Calculated properties

r2SCAN+rVV10 run on alpha-Ga₄GeO₈(010) (space group C2/m) finished: ionization potential (semilocal DFT) = 7.34 eV, electron affinity (semilocal DFT) = 4.24 eV
r2SCAN+rVV10 run on Mg₂HgS₃(110) (space group Cmc2₁) finished: ionization potential (semilocal DFT) = 6.65 eV, electron affinity (semilocal DFT) = 4.23 eV
r2SCAN run on Y₂ScN₃(101̄2) (space group P3̄m1), atoms: as cut finished: ionization potential (semilocal DFT) = 3.61 eV, electron affinity (semilocal DFT) = 3.16 eV
r2SCAN run on Ca₂MoO₄(010) (space group Pbca), against: GaN finished: ionization potential (semilocal DFT) = 3.48 eV, electron affinity (semilocal DFT) = 2.99 eV
r2SCAN run on tristrontium aluminate (Sr₃Al₂O₆) (space group I4/mmm), (100) slab finished: ionization potential (semilocal DFT) = 3.94 eV, electron affinity (semilocal DFT) = 1.27 eV
r2SCAN+rVV10 run on MgZnS2 (space group Pna21), (010) surface, against: water finished: ionization potential (semilocal DFT) = 6.59 eV, electron affinity (semilocal DFT) = 3.10 eV
r2SCAN+rVV10 run on LaGaSe₂(100) (space group Pmc2₁) finished: ionization potential (semilocal DFT) = 4.63 eV, electron affinity (semilocal DFT) = 4.06 eV
r2SCAN+rVV10 run on ZnInAsTe(010) (space group Cc) finished: ionization potential (semilocal DFT) = 5.18 eV, electron affinity (semilocal DFT) = 4.20 eV